Computed values

Mg_B in hexagonal BN (at the measured lattice, charge -1, atom: B with 3 N at 1.38 to 1.48 Å, 2.5 Å from the defect) was studied in r2SCAN meta-GGA, where its net Bader charge on B in the ground state equals 2.21 e and its change in B Bader charge relative to the perfect crystal equals -0.01 e.